{"formula": "CdZnBe₂Te₄", "sg": "Pm", "xc": "MACE-MPA-0 (machine-learned potential)", "E_form [eV/atom]": -0.40}
{"formula": "AlIn₃Te₆", "sg": "Cm", "xc": "DFT (LDA)", "E_form [eV/atom]": -0.27}
{"formula": "InAu₂Mg₄", "sg": "R3̄m", "xc": "BEEF-vdW", "E_form [eV/atom]": -0.34}
{"formula": "CaLaCoCu", "sg": "Amm2", "xc": "DFT (PBEsol)", "E_form [eV/atom]": -0.02}
{"formula": "ZrNaAsO₅", "sg": "C2/c", "xc": "r²SCAN+rVV10", "E_form [eV/atom]": -2.48}
{"formula": "fergusonite NbLaO₄", "xc": "vdW-DF2", "remark": "doubtful: it includes the strain energy of another functional's geometry", "E_form [eV/atom]": -3.47}
{"formula": "CuPdAs", "sg": "F-43m", "xc": "RPA@r²SCAN", "E_form [eV/atom]": -0.10}
{"formula": "Hf₂SiO", "sg": "P6₃/mmc", "xc": "DFT (r2SCAN)", "E_form [eV/atom]": -1.41}
{"formula": "Zr3FeZn2", "sg": "P4/mmm", "xc": "hybrid DFT (HSE06)", "E_form [eV/atom]": -0.19}
{"formula": "Nb6TeSe", "sg": "Pm-3", "xc": "DFT (PBEsol)", "E_form [eV/atom]": -0.23}
{"formula": "Ba2OsH6", "sg": "Fm-3m", "xc": "r²SCAN+D3(BJ)-ATM", "E_form [eV/atom]": -0.67}
{"formula": "Mg₅HgS₃Se₃", "sg": "P3m1", "xc": "PET-OMat-S+D3(BJ) (machine-learned potential)", "E_form [eV/atom]": -1.14}
{"formula": "SnPd₅Se₂", "sg": "I4/mmm", "xc": "HSE06+D3(BJ)", "E_form [eV/atom]": -0.55}
{"formula": "LaAu2Cu2", "sg": "I4/mmm", "xc": "DFT (r2SCAN)", "E_form [eV/atom]": -0.41}
{"formula": "RuPdSrGe₂", "sg": "I4̄m2", "xc": "hybrid DFT (HSE06)", "E_form [eV/atom]": -0.70}
{"formula": "AuAgNa₂Te₂", "sg": "P6̄m2", "xc": "N12", "E_form [eV/atom]": -0.43}
{"formula": "TiSn3S7Se", "sg": "R3m", "xc": "rSCAN", "remark": "doubtful: it includes the strain energy of another functional's geometry", "E_form [eV/atom]": -0.69}
{"formula": "V3Mo5", "sg": "Im-3m", "xc": "hybrid DFT (HSE06)", "remark": "doubtful: it includes the strain energy of another functional's geometry", "E_form [eV/atom]": -0.14}
{"formula": "W2P3", "sg": "P-6m2", "xc": "r²SCAN+SOC", "E_form [eV/atom]": -0.38}
{"formula": "ZnMgCd₂S₂Se₂", "sg": "Pm", "xc": "AM05", "remark": "doubtful: it includes the strain energy of another functional's geometry", "E_form [eV/atom]": -0.77}
{"formula": "InAgZr", "sg": "F4̄3m", "xc": "DFT (LDA)", "E_form [eV/atom]": -0.18}
{"formula": "CaGeF6", "sg": "Fm-3m", "xc": "vdW-DF2", "E_form [eV/atom]": -3.19}
{"formula": "LiClF", "sg": "I4/mmm", "xc": "PBEsol+D3(BJ)", "E_form [eV/atom]": -2.01}
{"formula": "Ag₄Pt₅", "sg": "I4/mmm", "xc": "DFT (r2SCAN)", "E_form [eV/atom]": 0.00}
{"formula": "MgCa₂BaO", "sg": "P4/mmm", "xc": "hybrid DFT (HSE06)", "E_form [eV/atom]": -1.06}
{"formula": "CaAg₂Cl₄", "sg": "C2/m", "xc": "r²SCAN+D3(BJ)", "E_form [eV/atom]": -1.54}
{"formula": "SiGe₅P₈", "sg": "Cc", "xc": "DFT (PBEsol)", "E_form [eV/atom]": 0.12}
{"formula": "TaRhBa₂O₆", "sg": "Fm3̄m", "xc": "DFT (r2SCAN)", "E_form [eV/atom]": -2.74}
{"formula": "Pt₂S₃Se", "sg": "Pm", "xc": "optB88-vdW", "remark": "doubtful: it includes the strain energy of another functional's geometry", "E_form [eV/atom]": -0.46}
{"formula": "AlAg₂BaS₄", "sg": "I222", "xc": "PET-OMAD-S (machine-learned potential)", "E_form [eV/atom]": -0.95}
{"formula": "Hf2Mo3Pt", "sg": "R-3m", "xc": "r²SCAN+SOC", "E_form [eV/atom]": -0.37}
{"formula": "W₂S₃Te", "sg": "Imm2", "xc": "r²SCAN+rVV10", "E_form [eV/atom]": -0.73}